1. InAl3Sb2As2 in Cm: PBEsol formation energy -0.19 eV/atom